DFT results

Within r2SCAN, CsNbO(SO4)2 (space group Pnma, No. 62) is found to have a size of the Nb NMR quadrupolar coupling CQ of 37.8 MHz and a highest nuclear quadrupole resonance frequency of niobium of 5.96 MHz.
K3Nd2SbTe6 (space group C2/m, No. 12) was studied in r2SCAN+rVV10, where its effective mass of electrons equals 1.40 m0.
Within r2SCAN+rVV10, Ba5Bi2 (space group C2/c, No. 15) is found to have a shear modulus of 9.7 GPa, an E-modulus of 24.8 GPa, a Poisson's ratio of 0.28, a D_calc of 5.34 g/cm³, a bulk modulus of 17.9 GPa and an A^U of 1.0.
SrAg5Ge2 (space group Immm, No. 71) was studied in r2SCAN, where its interband part of Im ε(ω) at a photon energy of 0.5 eV equals 38, its interband part of Im ε(ω) at a photon energy of 0.75 eV equals 26, its interband part of Im ε(ω) at a photon energy of 1 eV equals 25, its interband part of Im ε(ω) at a photon energy of 1.25 eV equals 24, its interband part of Im ε(ω) at a photon energy of 1.5 eV equals 16 and its interband part of Im ε(ω) at a photon energy of 2 eV equals 12.
Within r2SCAN+rVV10, LiPaSe3 (space group C2/c, No. 15) is found to have a protactinium 6d occupation number per atom of 2.8, a protactinium 5f occupation number per atom of 1.7, a normalized first moment of the occupied Pa 5f projected density of states about the VBM of -0.89 eV, a selenium 4p occupation number per atom of 4.4 and a normalized first moment of the occupied Se 4p projected density of states about the VBM of -1.53 eV.
ScO (space group R-3m) was studied in r2SCAN, where its heat of formation equals -3.12 eV per atom.
La2Ni5Pt5 (space group Pmmm, No. 47) was studied in r2SCAN, where its maximum spin moment within an atomic sphere equals 0.64 μ_B.
TiTa2Pt (space group Ama2, No. 40) was studied in r2SCAN, where its DOS at the Fermi level (SOC included) equals 0.46 per eV per atom and its cohesive energy including spin-orbit coupling equals 6.80 eV per atom.
Within r2SCAN, SrMg2Zn4 (space group I4/mmm) is found to have a heat of formation of -0.20 eV per atom.
Ba2Ag3InGa4 (space group P-4m2, No. 115) was studied in r2SCAN, where its bulk modulus K equals 54 GPa.
Within r2SCAN, SrMg4Cu (space group Pmma, No. 51) is found to have a shear modulus of 22.2 GPa, an E-modulus of 55.2 GPa, a Poisson's ratio of 0.24, a D_calc of 2.79 g/cm³, a bulk modulus of 35.5 GPa and an A^U of 0.99.
NaBaPaO4 (space group Imma, No. 74) was studied in r2SCAN, where its heat of formation equals -3.19 eV per atom.
LaNiAuAl5 (space group Imm2, No. 44) was studied in r2SCAN, where its mean Bader charge on lanthanum atoms equals 1.48 e, its mean Bader charge on nickel atoms equals -3.38 e, its mean Bader charge on gold atoms equals -3.66 e and its mean Bader charge on aluminum atoms equals 1.11 e.
ScNi5As (space group P4/mmm, No. 123) was studied in r2SCAN, where its unscreened plasma energy of the conduction electrons equals 2.67 eV, its minimum unscreened ħω_p over polarizations equals 2.50 eV, its lowest bulk plasmon energy equals 12.19 eV, its quasi-static Q_LSPR (−ε1/ε2) at 633 nm equals 0.34, its opaque-surface solar absorptance α_sol equals 40 % and its T_vis of a 10 nm film equals 21 %.
Within r2SCAN shifted to the HSE06 gap, LiLuW2O8 (space group P2/c) is found to have a refractive index nb at 589 nm of 2.10, a refractive index n for 589 nm light polarised nearly normal to the b–c plane of 2.14 and an index of refraction at 589 nm for light polarized 5° from the c-axis of 2.21.
Within r2SCAN+rVV10 shifted to the HSE06 gap, BaLaInS4 (space group P21/m, No. 11) is found to have a static refractive index n(0) of 2.33, an ε∞ of 5.44, an index of refraction at 589 nm of 2.45, an optical birefringence (λ → ∞) of 0.084, a birefringence value (Δn) at λ = 589 nm of 0.080 and a direct-transition absorption onset at α = 1 × 10⁴ cm⁻¹ of 3.52 eV.
K3AcBi2S6 (space group C2/m, No. 12) was studied in r2SCAN shifted to the HSE06 gap + SOC, where its static refractive index n(0) equals 2.57, its ε∞ equals 6.59, its index of refraction at 589 nm equals 2.90, its optical birefringence (λ → ∞) equals 0.204, its birefringence value (Δn) at λ = 589 nm equals 0.324 and its direct-transition absorption onset at α = 1 × 10⁴ cm⁻¹ equals 2.57 eV.
Within r2SCAN, Na3Pd3Cd2 (space group P-62m, No. 189) is found to have a volume-normalised absorption cross-section of a small spherical particle in water over 400–700 nm of 28 μm²/μm³ and a volume-normalised absorption cross-section of a small spherical particle in water over 700–1350 nm of 6.9 μm²/μm³.
Ca2NiPtSn4 (space group Amm2, No. 38) was studied in r2SCAN, where its shear modulus equals 29.7 GPa, its E-modulus equals 77.8 GPa, its Poisson's ratio equals 0.31, its D_calc equals 7.47 g/cm³, its bulk modulus equals 65.1 GPa and its A^U equals 1.0.
Within r2SCAN, V6IrSn (space group Pm-3, No. 200) is found to have an interband part of Im ε(ω) at a photon energy of 3 eV of 19 and an interband part of Im ε(ω) at a photon energy of 5 eV of 11.
La3Ag4P4O2 (space group I4/mmm, No. 139) was studied in r2SCAN, where its spectral reflectance R(λ) at 450 nm equals 45 %, its spectral reflectance R(λ) at 550 nm equals 36 %, its spectral reflectance R(λ) at 633 nm equals 36 % and its spectral reflectance R(λ) at 650 nm equals 37 %.
C14H14Fe2O8Se (space group P-1, No. 2) was studied in r2SCAN+rVV10, where its calculated direct gap Eg^dir equals 2.53 eV.
Within r2SCAN + SOC, RbKGeSeS2 (space group C2/m) is found to have an energy separation of the spin-split valence bands of 0.00 meV, a valence-band spin-splitting coefficient α of 0.00 eV Å, an energy separation of the spin-split conduction bands of 0.00 meV and a CB spin-splitting coefficient α of 0.00 eV Å.
ZnFe3O(PO4)3 (space group P21/m) was studied in r2SCAN+U, where its effective electron mass in the b direction equals 4.2 m0.
Within r2SCAN, Bi6VO12 (space group R-3) is found to have a DOS at the Fermi level of 0.43 per eV per atom.
LaNi4Au (space group F-43m, No. 216) was studied in r2SCAN, where its first-neighbor distance r(Ni–Ni) equals 2.48 angstrom, its distance between the nearest lanthanum and nickel atoms equals 2.94 angstrom and its distance between the nearest nickel and gold atoms equals 2.94 angstrom.
Sc4MgIr3 (space group R-3m, No. 166) was studied in r2SCAN, where its volume-normalised absorption cross-section of a small spherical particle in water over 400–700 nm equals 18 μm²/μm³ and its volume-normalised absorption cross-section of a small spherical particle in water over 700–1350 nm equals 3.4 μm²/μm³.
Within r2SCAN, ScPd6Sn2 (space group C2/m, No. 12) is found to have an interband part of Im ε(ω) at a photon energy of 0.5 eV of 70, an interband part of Im ε(ω) at a photon energy of 0.75 eV of 54, an interband part of Im ε(ω) at a photon energy of 1 eV of 38, an interband part of Im ε(ω) at a photon energy of 1.25 eV of 27, an interband part of Im ε(ω) at a photon energy of 1.5 eV of 26 and an interband part of Im ε(ω) at a photon energy of 2 eV of 14.
Within r2SCAN + SOC, MgS2O6F2 (space group P-3, No. 147) is found to have an energy separation of the spin-split valence bands of 0.00 meV, a valence-band spin-splitting coefficient α of 0.00 eV Å, an energy separation of the spin-split conduction bands of 0.00 meV and a CB spin-splitting coefficient α of 0.00 eV Å.
NbCo2Ru (space group P4/mmm) was studied in r2SCAN, where its EFG Vzz (Nb) equals 0.86 ×10²¹ V/m², its Nb-site field-gradient asymmetry parameter equals 0.00, its size of the Nb NMR quadrupolar coupling CQ equals 6.67 MHz, its highest nuclear quadrupole resonance frequency of niobium equals 1.11 MHz, its EFG Vzz (Co) equals 1.66 ×10²¹ V/m² and its Co-site field-gradient asymmetry parameter equals 0.33.
TlCuScS3 (space group P21/m, No. 11) was studied in r2SCAN, where its ρλ along the worst axis equals 121 ×10⁻¹⁶ Ω m².
Within r2SCAN, Ti2TaPd9 (space group P4/mmm) is found to have a DOS at the Fermi level (SOC included) of 0.67 per eV per atom.